Calculated properties

tetragonal Sn4Au3Sr2Ge (P-4m2); r2SCAN; DOS(EF): 0.32 per eV per atom
CaY2VO6 (P1); HSE06; computed lowest direct bandgap: 3.07 eV
tetragonal In2Mg6Sr (P4/mmm); r2SCAN; principal EFG component Vzz at the Sr site: 1.89 ×10²¹ V/m²; EFG asymmetry (Sr): 0.00; modulus of the strontium nuclear quadrupole coupling e²Qq/h: 13.9 MHz; position of the highest-frequency peak in the strontium NQR spectrum: 2.32 MHz; principal EFG component Vzz at the In site: 4.98 ×10²¹ V/m²; EFG asymmetry (In): 0.00
Sc4CuAl3 (P4/mmm); r2SCAN; principal EFG component Vzz at the Cu site: 0.42 ×10²¹ V/m²; EFG asymmetry (Cu): 0.00; modulus of the copper nuclear quadrupole coupling e²Qq/h: 2.23 MHz; position of the highest-frequency peak in the copper NQR spectrum: 1.11 MHz